HSE06 predicts that the (Al<sub>Hf</sub>–W<sub>Hf</sub>) defect complex in ordered Hf<sub>0.5</sub>Zr<sub>0.5</sub>O<sub>2</sub> in No. 7 (polar orthorhombic phase, Hf and Zr in alternate (001) planes, charge 0, spin 1/2, about C1 symmetry, nucleus: Zr with 7 O at 2.06 to 2.27 Å, 3.39 Å from the atom with the most spin) (remark: hardly checked against measurements for such a metal; the isotropic part lacks core polarization) has an axial hyperfine parameter b of ⁹¹Zr (defined by A∥ = a + 2b) of -0.75 MHz.